Computed values

## Cd3S2O (Cc)
vdW-DF3-opt1 results
remark: doubtful: it includes the strain energy of another functional's geometry
energy of mixing from CdO and CdS in the P63mc structure: 24.13 meV/atom